Compound & System & Method & Remark & Result \\
\hline
polar orthorhombic (Pca21) HfO2 with Nb on 12.5% of the cation sites and N on 6.25% of the anion sites & stress-free, one quasi-random Hf28Nb4O60N4 cell, uniform polarization reversal through the tetragonal structure & r2SCAN+rVV10 & not checked against measurements; the tetragonal structure is distorted & energy barrier for polarization reversal 77.0 meV per formula unit; energy of the polarization-reversed state with respect to the starting state, for a fixed dopant arrangement 2.5 meV per formula unit; half the switched polarization along c 54.6 μC/cm2 \\
polar orthorhombic (Pca21) HfO2 with V on 6.25% of the cation sites and N on 3.12% of the anion sites & stress-free, one quasi-random Hf30V2O62N2 cell, uniform polarization reversal through the tetragonal structure & DFT (PBEsol) & not checked against measurements & energy barrier for polarization reversal 70.8 meV per formula unit; energy of the polarization-reversed state with respect to the starting state, for a fixed dopant arrangement 7.4 meV per formula unit; half the switched polarization along c 50.6 μC/cm2 \\
wurtzite-structure Al₀.₇₅Sc₀.₂₅N with 8.33% of its cation sites occupied by B & uniform switching path through layered-hexagonal, (0001) film, ε_biax = +1%, one quasirandom Al₃₂Sc₁₂B₄N₄₈ cell & DFT (r2SCAN) & not checked against measurements & energy barrier for polarization reversal 181.2 meV per formula unit; energy of the polarization-reversed state with respect to the starting state, for a fixed dopant arrangement 13.5 meV per formula unit \\
polar orthorhombic Hf₀.₅Zr₀.₅O₂ (space group Pca2₁) & (111) layer under equibiaxial strain of +1%, one Hf₁₆Zr₁₆O₆₄ special quasi-random cell, domain-wall-free switching with interchange of spacer and polar sublayers & HSE06 on r2SCAN+rVV10 geometries & not checked against measurements; may be too low, as this method's own top may lie elsewhere; another path to the same state is lower & energy barrier for polarization reversal 46.8 meV per formula unit \\
polar orthorhombic (Pca21) HfO₂ with Sc on 12.5% of the cation sites and F on 6.25% of the anion sites & zero stress, single Hf₂₈Sc₄O₆₀F₄ SQS, homogeneous polarization switching via Pbcm, O ions crossing the cation planes & r2SCAN+rVV10 & not checked against measurements & energy barrier for polarization reversal 145.7 meV per formula unit; energy of the polarization-reversed state with respect to the starting state, for a fixed dopant arrangement -0.1 meV per formula unit; half the switched polarization along c 64.2 μC/cm2 \\
polar o-Hf₀.₅Zr₀.₅O₂ with 6.25% of the cations replaced by Ce & (001) layer under equibiaxial strain of -2%, one Hf₁₅Zr₁₅Ce₂O₆₄ special quasi-random cell, domain-wall-free switching with interchange of spacer and polar sublayers & HSE06 on r2SCAN+rVV10 geometries & not checked against measurements & energy barrier for polarization reversal 47.3 meV per formula unit \\
Y–Sc co-doped polar o-phase ZrO₂ (Pca2_1) with Y on 3.12% and Sc on 3.12% of cation sites, compensated by vacancies on 1.56% of O sites & zero stress, single Zr₃₀YScO₆₃ SQS, homogeneous polarization switching via Pbcm, O ions crossing the cation planes & DFT (PBEsol) & not checked against measurements & energy barrier for polarization reversal 135.7 meV per formula unit; energy of the polarization-reversed state with respect to the starting state, for a fixed dopant arrangement 2.2 meV per formula unit; half the switched polarization along c 66.1 μC/cm2 \\
polar orthorhombic ZrO₂ (space group Pca2₁) & (001) thin film, -1% biaxial misfit strain, collective polarization reversal passing through the tetragonal structure & DFT (LDA) & not checked against measurements & energy barrier for polarization reversal 40.1 meV per formula unit; half the switched polarization along c 59.2 μC/cm2 \\